{"compound": "CaRhZn", "space_group": "C2/m", "system": "Ag-on-Zn substitution, 1 in 12", "method": "rev-vdW-DF2", "remark": "doubtful: it includes the strain energy of another functional's geometry", "substitution energy [eV]": 0.55}
{"compound": "NaC", "space_group": "Immm", "system": "Mg substituting for Na, 1 in 16", "method": "DFT-r2SCAN", "substitution energy [eV]": 1.11}
{"compound": "LiBa3SrB3N6", "space_group": "R-3m", "method": "DFT-PBEsol", "remark": "doubtful: the cell and its end members may not have kept one structure", "energy of mixing from LiSr4B3N6 and LiBa4B3N6 in the Im-3m structure [meV/atom]": -0.823}
{"compound": "CsNiC2N2Br", "space_group": "I4/mmm", "method": "DFT-r2SCAN", "calculated widest gap near the Fermi level [eV]": 1.575, "calculated gap between filled and empty levels [eV]": 1.575}